Calculated properties

[r2SCAN+rVV10] SiMe3(NMe2) adsorbed on fluorinated monoclinic HfO2(001), with 7.6 bridging F per nm², coverage 0.95 per nm², intact (remark: one of several forms of this termination; the surface is metastable, as it has a lower form): shortest N-Hf bond length between adsorbate and surface = 2.49 Å, largest change in Si-N bond length on adsorption = 0.105 Å, largest change in C-N bond length on adsorption = 0.043 Å, largest change in C-H bond length on adsorption = -0.016 Å
[rev-vdW-DF2] SiF₃N(CH₃)₂ bound to the Si-terminated (210) face of HfSi (unit cell with b < c < a): minimum adsorbate–surface N–Hf distance = 2.51 Å, C–N bond distance in the adsorbate = 1.50 Å, N–Si bond distance in the adsorbate = 1.76 Å, longest intra-adsorbate Si-F bond length = 1.59 Å